Computed values

orthorhombic GeSi3 (Pmm2, no. 25), gallium-for-silicon substitution (GaSi) (site 6 of 6), 5.56% Ga by DFT-PBEsol => lattice constant a 3.888 angstrom, b-axis lattice constant 11.62 angstrom, c lattice constant 5.514 angstrom, ΔV_atom/V_atom 0.538 %
Hf2ZrSSe5 (Cm) by r²SCAN+D3(BJ) => lattice constant a 19.41 angstrom, b-axis lattice constant 3.739 angstrom, c lattice constant 6.153 angstrom, density 6.508 g/cm^3, average nearest-neighbor distance 2.619 angstrom, ∠(a, c) of the conventional cell 90.16 deg
orthorhombic LiGaSSe (Pmn2_1, no. 31) by DFT-PBEsol => lattice constant a 3.873 angstrom, b-axis lattice constant 8.292 angstrom, c lattice constant 5.406 angstrom, density 3.590 g/cm^3, average nearest-neighbor distance 2.345 angstrom, closest atom–atom distance 2.293 angstrom
monoclinic YSc4InN6 (C2, no. 5) by DFT-PBE => lattice constant a 5.652 angstrom, b-axis lattice constant 9.782 angstrom, c lattice constant 5.663 angstrom
rhombohedral Sn4S5Se3 (R3m, no. 160) by DFT-r2SCAN => lattice constant a 7.494 angstrom, c lattice constant 18.53 angstrom
GaAl3O6 (Cm), F substituting for O (site 1 of 6), 1 in 18 by DFT-PBEsol => lattice constant a 12.04 angstrom, b-axis lattice constant 2.977 angstrom, c lattice constant 5.751 angstrom, avg. dopant–NN distance (3 neighbors) 2.105 angstrom, ΔV_atom/V_atom 2.672 %
cubic CaSn3Se4 (Pm-3m, no. 221) by DFT-PBEsol => lattice constant a 5.938 angstrom, density 5.647 g/cm^3, average nearest-neighbor distance 2.969 angstrom, mean Se–neighbor distance (6 nearest neighbors) 2.969 angstrom
monoclinic HgZn3S2Te2 (Cm, no. 8) by DFT-PBEsol => lattice constant a 13.80 angstrom, b-axis lattice constant 4.107 angstrom, c lattice constant 7.151 angstrom, ∠(a, c) of the conventional cell 99.78 deg